Compound	Case	Theory	Remark	Activation energy relative to the separately adsorbed reactants [eV]
reaction of adsorbed PtF with adsorbed H to give adsorbed Pt and adsorbed HF on the (111) surface of platinum	-	r2SCAN+rVV10//rev-vdW-DF2	the same calculation in rev-vdW-DF2 missed its lab check; the saddle is only one stage's, and another may be higher; DFT didn't follow the whole path	0.56
the reaction Ni(tmeda)Cl2* + H* → Ni(tmeda)Cl* + HCl* on Al-terminated Ni2Al3(10-11)	tmeda: tetramethylethylenediamine	optB88-vdW//rev-vdW-DF2	the same calculation in rev-vdW-DF2 missed its lab check; the path may rise further; only an estimate, as no saddle converged	3.06
elementary step CH<sub>3</sub>C(O)<sub>2</sub>CHC(CH<sub>2</sub>)O* + O* → CH<sub>3</sub>C(O)<sub>2</sub>CHC(CH)O* + OH* on Rh(100)	-	rev-vdW-DF2	this method missed its lab check	1.36
reaction Ru(EtCp)(dmpd)* + O* → Ru(dmpd)* + cyclo[C(CH2CH3)(O)CHCHCHCH]* on Ru(10-15) precovered with 5.9 O per nm²	1.69 nm² cell, dmpd: 2,4-dimethylpentadienyl	RPBE//rev-vdW-DF2	the layer rearranges into a higher form than its reference, and a lower one may exist; the barrier may be far too high, as the path may not begin at the reactant's lowest pose; the search may have missed a lower arrangement of the layer; the barrier may be too low, as DFT didn't follow the whole path; DFT didn't follow the whole path; the saddle is mainly another motion than the bond's breaking	4.07
NH<sub>2</sub>* + O* → NH* + OH* on Ti<sub>5</sub>Si<sub>3</sub>(0001) (Si/Ti termination)	-	rev-vdW-DF2	this method missed its lab check; the program warned about an electronic state; an adsorbed atom has sunk below the surface; a much lower path may exist	2.59
the reaction MoCl5* + Si* → MoCl4* + SiCl* on Si-terminated Mo3Si(110) precovered with 8.9 Si per nm²	1.35 nm² cell	RPBE//rev-vdW-DF2	it may split as it lands	0.76
the reaction RuF5* + AlCl2* → RuF4* + AlCl2F* on Al/Ru-terminated RuAl(110)	-	RPBE//rev-vdW-DF2	-	0.43
reaction NH* + O* → OH* + N* on Al/Cu-terminated θ-CuAl2(101)	-	rev-vdW-DF2	this method missed its lab check	1.37
reaction MoO<sub>2</sub>Br<sub>2</sub>* + SiI<sub>3</sub>* → MoO<sub>2</sub>Br* + SiBrI<sub>3</sub>* on Si-terminated hexagonal MoSi<sub>2</sub>(10-11)	-	rev-vdW-DF2	this method missed its lab check; the surface itself rearranges; an adsorbate has partly split; close to its periodic image, so may depend on the cell's size; further bonds break past the saddle	1.28
reaction Hf(CH3O)(MeCp)2(CH3)* + H* → Hf(CH3O)(MeCp)2* + CH4* on Hf/N-terminated HfN(100)	-	RPBE//rev-vdW-DF2	the barrier may be far too high, as the path may not begin at the reactant's lowest pose	2.53
reaction Ir(MeCp)(chd)* + O* → Ir(chd)* + cyclo[C(CH3)(O)CHCHCHCH]* on Ir(111) precovered with 7.4 O per nm²	1.61 nm² cell, chd: 1,3-cyclohexadiene	RPBE//rev-vdW-DF2	an adsorbed state may be short-lived; the path may rise further; only an estimate, as no saddle converged	1.92
AlH(CH<sub>3</sub>)<sub>2</sub>* + CuI* → AlH(CH<sub>3</sub>)<sub>2</sub>I* + Cu* on Al/Cu-terminated η2-CuAl(001) (b < c < a setting)	-	r2SCAN+rVV10//rev-vdW-DF2	the same calculation in rev-vdW-DF2 missed its lab check	1.37
the reaction SiH4* + Cl* → SiH3* + HCl* on Ni/Si-terminated NiSi(111) precovered with 6.9 Cl per nm²	1.16 nm² cell	rev-vdW-DF2	this method missed its lab check on clean surfaces' barriers; the layer rearranges into a higher form than its reference, and a lower one may exist; the surface itself rearranges; DFT didn't follow the whole path	1.46
Co(acac)2* + O* → Co(acac)* + CH<sub>3</sub>C(O)<sub>2</sub>CHC(CH<sub>3</sub>)O* on Co(0001)	acac: acetylacetonate	rev-vdW-DF2	this method missed its lab check; only an estimate, as no saddle converged	2.49
adsorbed TiI4 reacting with adsorbed Al to give adsorbed TiI3 plus adsorbed AlI on the Al-terminated (110) surface of Al3Ti precovered with 17.1 Al per nm²	slab area 1.4 × 10⁻¹⁴ cm² per cell	r2SCAN+rVV10//rev-vdW-DF2	the same calculation in rev-vdW-DF2 missed its lab check on clean surfaces' barriers; an adsorbed state may be short-lived; it may split as it lands; the surface itself rearranges; the layer rearranges into a higher form than its reference, and a lower one may exist; only an estimate, as no saddle converged	0.13
reaction Ti(CH3CH(CH3)O)4* + H* → Ti(CH3CH(CH3)O)3* + CH3CH(CH3)OH* on Si/Ti-terminated C54-TiSi2(131) (axes a < b < c)	-	optB88-vdW//rev-vdW-DF2	the same calculation in rev-vdW-DF2 missed its lab check; the saddle is only one stage's, and another may be higher; DFT didn't follow the whole path	1.51
reaction ZrCp2Cl2* + Al(CH3)3* → ZrCp2Cl* + Al(CH3)3Cl* on Al-terminated D023-ZrAl3(110)	-	RPBE//rev-vdW-DF2	the path may rise further; only an estimate, as no saddle converged	0.80
reaction MoF<sub>2</sub>* + H* → MoF* + HF* on Si-terminated Mo<sub>5</sub>Si<sub>3</sub>(110)	-	RPBE//rev-vdW-DF2	the saddle is only one stage's, and another may be higher; DFT didn't follow the whole path	1.12
reaction Mo(PhMe)2* + O* → Mo(cyclo[C(CH2)CHCHCHCHCH])(PhMe)* + OH* on Mo(110) precovered with 9.1 O per nm²	periodic surface cell of 1.75 square nanometres	RPBE//rev-vdW-DF2	includes a transfer of charge that depends on the cell, and is probably overstated; the barrier may be too high, as the path starts above the reactants' lowest state	3.03
reaction NiCl<sub>2</sub>* + H* → NiCl* + HCl* on Al-terminated NiAl(100)	-	rev-vdW-DF2	this method missed its lab check; freeing the products takes more than this barrier; only an estimate, as no saddle converged; a reactant or product has no intact minimum	2.12
conversion of surface-bound WO<sub>2</sub>Cl<sub>2</sub> and AlH<sub>2</sub> into surface-bound AlH<sub>2</sub>Cl and WO<sub>2</sub>Cl on W(110)	-	r2SCAN+rVV10//rev-vdW-DF2	the same calculation in rev-vdW-DF2 missed its lab check; a pose with a barely broken bond is lower; an earlier saddle may be higher	0.16